When the reaction Al(CH3)2I* → Al(CH3)2* + I* on Mo(111) is calculated with RPBE//rev-vdW-DF2, the E_a from the adsorbed reactant is 0.06 eV and the apparent activation energy relative to the gas-phase reactant is -2.24 eV. We ran HSE06 on a H interstitial defect in low quartz (SiO2) (in the lowest form on its migration path) (remark: not checked against measurements) and found that its lowest principal value of the defect elastic dipole, q = +1, Fermi energy at the valence-band maximum (expansion positive) is -1.3 eV, its intermediate principal double-force moment of the defect (elastic dipole, positive = expansive), charge +1, Fermi level at the top of the valence band is 0.2 eV and its largest principal value of the elastic dipole tensor in charge state +1 with the Fermi level at the VBM (positive for lattice expansion) is 0.4 eV. When an interstitial O2 molecule in 2:1:3 amorphous In-Ga-Zn oxide (ratio In:Ga:Zn) is calculated with HSE06 (remark: a learned potential made the glass; not checked against measurements, and a related check on crystals missed), the standard deviation over sites beside voids of the effective correlation energy U is 0.39 eV. We ran r2SCAN-D4//ωB97X-D3(BJ) on gaseous W(NH2)3⁺ (triplet, cation of: triamidotungsten) (remark: a ground state's spin is unsure) and found that its singlet–triplet electronic energy gap (E_S − E_T) is 0.26 eV. We ran ωB97M-V//ωB97X-D3(BJ) on gaseous Fe(allyl)⁺ (triplet, cation of: (allyl)iron) (remark: a ground state's spin is unsure; spin-contaminated) and found that its ΔE_elec (quintet − triplet) is 0.12 eV. When the etch step *WOF + *F → WOF2(g) (the W is an adatom, and takes F from the terrace) on (110) surface of tungsten carrying 3.5 F per nm² on the terrace (1.13 nm² cell) is calculated with r2SCAN+rVV10 (remark: not checked against measurements; a structure isn't fully relaxed; its electronic state is in doubt; the open-shell product is less sure), the overall barrier including desorption (largest rise from any state to a later one) is 5.66 eV. When Sn at the Ga position in alpha-Ga2O3 (charge +1, no free-carrier scattering, averaged over directions) is calculated with r2SCAN + T-matrix and Boltzmann transport (remark: this method missed its lab check on dopants that give free carriers; the defect's scattering is probably a little low), the defect concentration at which κ_latt(300 K) is 10% below its defect-free value is 3e+20 per cm³. We ran r2SCAN-D4//ωB97X-D3(BJ) on the gas-phase dissociative ionization e⁻ + Ru(dmbd) → Ru + dmbd⁺ + 2 e⁻ (dmbd: 2,3-dimethylbutadiene) (remark: not checked against measurements; an atom's spin-orbit lowering may be too small) and found that its thermodynamic energy threshold E_thr at 0 K is 10.70 eV.